First-principles data

formula & space group & functional & result \\
\hline
SrNbO3 & I4/mcm & r2SCAN meta-GGA & mean Bader charge on strontium atoms 1.63 e; mean Bader charge on niobium atoms 2.48 e; mean Bader charge on oxygen atoms -1.37 e \\
KLiMnCO7P & P2_1 & r2SCAN+U & mean Bader charge on potassium atoms 0.89 e; mean Bader charge on lithium atoms 0.91 e; mean Bader charge on manganese atoms 1.92 e; mean Bader charge on carbon atoms 2.36 e; mean Bader charge on phosphorus atoms 3.88 e; mean Bader charge on oxygen atoms -1.42 e \\
Ag4SeO4I2 & Pna2_1 & r2SCAN meta-GGA & mean Bader charge on silver atoms 0.55 e; mean Bader charge on selenium atoms 2.89 e; mean Bader charge on iodine atoms -0.33 e; mean Bader charge on oxygen atoms -1.10 e \\
TbCuS2 & P21/c & r2SCAN meta-GGA & mean Bader charge on terbium atoms 1.94 e; mean Bader charge on copper atoms 0.44 e; mean Bader charge on sulfur atoms -1.19 e \\
Sn2K2CsBr7 & Imm2 & r2SCAN+rVV10 & mean Bader charge on cesium atoms 0.89 e; mean Bader charge on potassium atoms 0.83 e; mean Bader charge on tin atoms 1.15 e; mean Bader charge on bromine atoms -0.69 e \\
Sr2Pt4ZnIn3 & P-4m2 & r2SCAN meta-GGA & mean Bader charge on strontium atoms 1.47 e; mean Bader charge on platinum atoms -1.22 e; mean Bader charge on zinc atoms 0.33 e; mean Bader charge on indium atoms 0.54 e \\
RuZnCa2O6 & C2/m & r2SCAN meta-GGA & mean Bader charge on calcium atoms 1.62 e; mean Bader charge on zinc atoms 1.42 e; mean Bader charge on ruthenium atoms 2.23 e; mean Bader charge on oxygen atoms -1.15 e \\
MgNbNi2Sn2 & R3m & r2SCAN meta-GGA & mean Bader charge on magnesium atoms 1.59 e; mean Bader charge on niobium atoms 1.16 e; mean Bader charge on nickel atoms -1.08 e; mean Bader charge on tin atoms -0.30 e \\
Mg3Ba & Fm-3m & r2SCAN meta-GGA & mean Bader charge on barium atoms 0.76 e; mean Bader charge on magnesium atoms -0.25 e \\
UHgTl2Br6 & P1 & r2SCAN+U & mean Bader charge on thallium atoms 0.72 e; mean Bader charge on mercury atoms 0.03 e; mean Bader charge on uranium atoms 2.25 e; mean Bader charge on bromine atoms -0.62 e \\
AgY2F7 & R-3m & r2SCAN meta-GGA & mean Bader charge on silver atoms 0.81 e; mean Bader charge on yttrium atoms 2.42 e; mean Bader charge on fluorine atoms -0.81 e \\
Bi3PbMg5Li3 & R3m & r2SCAN+rVV10 & mean Bader charge on lithium atoms 0.87 e; mean Bader charge on magnesium atoms 1.51 e; mean Bader charge on lead atoms -2.97 e; mean Bader charge on bismuth atoms -2.40 e \\
La4O2Se3 & C2/m & r2SCAN meta-GGA & mean Bader charge on lanthanum atoms 1.76 e; mean Bader charge on oxygen atoms -1.37 e; mean Bader charge on selenium atoms -1.43 e \\
Rh6CrTa & P4/mmm & r2SCAN meta-GGA & mean Bader charge on tantalum atoms 1.60 e; mean Bader charge on chromium atoms 1.02 e; mean Bader charge on rhodium atoms -0.44 e \\
Mg6Ca5Ba & Cmmm & r2SCAN meta-GGA & mean Bader charge on barium atoms 0.81 e; mean Bader charge on calcium atoms 1.20 e; mean Bader charge on magnesium atoms -1.13 e \\
SrAg & Pnma & r2SCAN meta-GGA & mean Bader charge on strontium atoms 1.28 e; mean Bader charge on silver atoms -1.28 e \\